| formula | symmetry | case | theory | remark | result |
|---|---|---|---|---|---|
| WMoSi$_4$ | No. 12 | (100) surface plane, 15.7-Å-thick slab | revPBE | doubtful: it includes the strain energy of another functional's geometry | surface energy γ 2.32 J m-2 |
| Li$_4$Sc$_2$TaNbS$_8$ | No. 12 | - | rev-vdW-DF2 | - | density of states N(E) averaged over approximately E$_F$ ± 0.4 eV 0.361 states/eV per atom |
| W$_2$GeSi$_3$ | No. 6 | neutral Si-on-W antisite (next to 2 Ge and 8 Si), pure-element reservoirs, 24-atom supercell | DFT-LDA | doubtful: it includes the strain energy of another functional's geometry | formation enthalpy 4.34 eV |
| TiTaSi$_2$ | No. 166 | neutral Si vacancy, pure-element reservoirs, 28-atom supercell | PET-OMat-S (machine-learned potential) | - | formation enthalpy 1.73 eV |
| NbMoSe$_4$ | No. 8 | 2D sheet, thickness of 3 layers | r2SCAN+D3(BJ)-ATM | - | cleavage energy 0.39 J m-2 |
| NaCl-type BaS | - | As at the S position, 1 of 16 replaced | GGA-PBEsol | - | maximum atom-resolved spin moment 0.299 μB |
| Sn$_2$SiGe$_3$N$_8$ | No. 6 | - | GGA-PBEsol | doubtful | hole effective mass (harmonic mean over directions) 4.591 m0 |
| SnSi$_4$Ge$_5$ | No. 8 | neutral Si-on-Ge antisite (site 4 of 5), pure-element reservoirs, 30-atom supercell | DFT-LDA | - | formation enthalpy 0.03 eV |